DFT results

With DFT-r2SCAN, we obtain for PdSbO₄ (P2/c) an energy separation to the next valence band of the same spin of 0.00 eV.